Simulation summary

DFT (PBEsol) gives Rh₅Sn(0 1 0) (space group C2/m) (film 7.8 angstroms in thickness) an electronic DOS in a window of about ±0.2 eV centered on the Fermi energy of 1.655 states/eV per atom.
AM05 predicts that a gold atom occupying a nickel lattice site (Au_Ni) in Zr₂Ti₃Ni₂ (space group C2/m) (1/8 substitution) has an electronic DOS in a window of about ±0.4 eV centered on the Fermi energy of 1.185 states/eV per atom.